Simulation summary

When the reaction La-O-H* + HfCl4 → La-O-HfCl3* + HCl (next cycle's ligand exchange; following O-H* + LaCp3 → O-La(C5H5)2* + CpH and then O-La(C5H5)2* + H2O → O-La(C5H5)(OH)* + CpH and then O-La(C5H5)(OH)* + H2O → O-La(OH)2* + CpH; the grafted La is bonded to two O and two OH of the surface) on alpha-cristobalite SiO2 (101) surface, single silanol coverage 4.9 /nm² (1.63 nm² cell) is calculated with r2SCAN+rVV10 (remark: this method missed its lab check on barriers; a higher saddle may lie on the way; a lower path may exist; other bonds change too; the reference surface relaxed to a lower form), the energy barrier measured from the adsorbed state is 1.99 eV, the energy of the transition state above the separated reactants is -0.67 eV, the Eb,rev referenced to the adsorbed products is 0.01 eV and the overall reaction barrier, maximum energy rise from any state to a subsequent state, including product desorption is 2.40 eV.
When an O atom (bonded to 2 Ga and 1 Zn; 3.30 Å from the defect) at an O vacancy (charge 0; the missing O was bonded to 1 In, 2 Ga and 1 Zn; nearest metals Ga at 1.7 Å, Zn at 1.8 Å, In at 2.4 Å, Ga at 2.5 Å and Ga at 3.4 Å) in amorphous InGaZnO4 of low density (5.53 g/cm³) is calculated with r²SCAN (remark: such values missed their lab check; a learned potential made the glass), the ¹⁷O quadrupole coupling constant (C_Q) is 5.37 MHz and the quadrupole asymmetry parameter η is 0.72.